At the PBEsol level, Si: the Si(001) surface with 3 O added, structure 81b8e0 shows an energy from the start of -0.37 eV.